compound, theory, maximum Mo-N bond length within the adsorbate [angstrom], maximum C-N bond length within the adsorbate [angstrom]
Mo(CH3NCH2)(N(CH3)2) adsorbate on Mo(111), rev-vdW-DF2, 2.17, 1.48